DFT results

PBEsol against the same structure relaxed again run on TlDy (Pm-3m), compare: structure finished: energy in PBEsol above the lower structure in its try's report = -28 meV per atom
PBEsol against the same structure relaxed again run on monoclinic cobalt monogermanide, compare: structure finished: energy in PBEsol above the lower structure in its try's report = -9 meV per atom